DFT-PBE run on ordered Hf1.5Ti0.5CN (R3m, rhombohedral) (remark: doubtful: it includes the strain energy of another functional's geometry) finished: formation energy per atom = -1.37 eV per atom
DFT-PBEsol run on cotunnite-type CaH2 (Pnma, orthorhombic) (remark: doubtful: it includes the strain energy of another functional's geometry) finished: formation energy per atom = -0.62 eV per atom; vs observed: formation enthalpy = -181.5 kJ/mol (orthorhombic)
PET-OMAD-S (machine-learned potential) run on InAlN2 (I-42d) finished: formation energy per atom = -0.73 eV per atom
r²SCAN+rVV10 run on ordered In0.6Al0.4As (Imm2, orthorhombic) (remark: doubtful: it includes the strain energy of another functional's geometry) finished: formation energy per atom = -0.44 eV per atom
LAK run on C15 KBi2 (remark: doubtful: it includes the strain energy of another functional's geometry) finished: formation energy per atom = -0.30 eV per atom
PBE+D3(BJ) run on Sb4Te5Se (Pm) finished: formation energy per atom = -0.14 eV per atom
DFT-r2SCAN run on PdAl2 (Fm-3m, cubic) finished: formation energy per atom = -0.64 eV per atom
PBE+D3(BJ) run on SrHfTe6 (Amm2, orthorhombic) finished: formation energy per atom = -0.65 eV per atom
SevenNet-0 (machine-learned potential) run on KNa4CuSb2 (R-3m, rhombohedral) finished: formation energy per atom = -0.37 eV per atom
DFT-r2SCAN run on L12 LaPb3 (Pm-3m, cubic) finished: formation energy per atom = -0.57 eV per atom; vs observed: formation enthalpy = -49.18 kcal/mol (AuCu3 type, 298 K, DTA)
DFT-PBE run on akimotoite (MgSiO3) (R-3) finished: formation energy per atom = -2.70 eV per atom; vs observed: formation enthalpy = -1509 kJ/mol (akimotoite, 298 K)
DFT-PBEsol run on Mg7CdS4Te2Se2 (Pm) finished: formation energy per atom = -1.10 eV per atom
PET-MAD-S 1.6 (machine-learned potential) run on NaCu4Sb2 (R-3m, rhombohedral) finished: formation energy per atom = -0.11 eV per atom
PET-MAD-S 1.6 (machine-learned potential) run on Hf2ZrSe3Te3 (Cm) (remark: doubtful: it includes the strain energy of another functional's geometry) finished: formation energy per atom = -1.27 eV per atom
DFT-PBEsol run on Sb4Se3S3, sheet finished: formation energy per atom = -0.23 eV per atom
optB88-vdW run on Al3Ga3Sb2As4 (P3m1, trigonal) (remark: doubtful: it includes the strain energy of another functional's geometry) finished: formation energy per atom = -0.35 eV per atom